DFT results

[HSE06-D3(BJ)//r²SCAN+rVV10] methylated amorphous SiO2 as a model for SiOCH, with 2.8 Si–CH3 nm⁻² and 1.4 OH nm⁻², reaction PhPO3H2 → C6H6O3P* + H* (by O-H scission, opening one of the surface's Si-O bonds; PhPO3H2 = phenylphosphonic acid), slab cell with a surface area of 1.45 nm² (remark: r2SCAN+rVV10 missed its lab check on barriers; a lower path may exist; one patch of a glass that a learned potential made; the slab may have a lower form): activation barrier (from the adsorbed state) = 1.82 eV, transition-state energy (relative to the separated reactants) = 0.28 eV
[r²SCAN+rVV10] otherwise hydrogen-terminated Si(110) surface, reaction SnCl4(g) → SnCl3* + Cl* (dissociative adsorption) at two bonded surface atoms (bare Si and bare Si), lateral cell area of 1.25 nm² (remark: this method missed its lab check on barriers; no saddle was found): activation barrier (from the start of the path) = 0.00 eV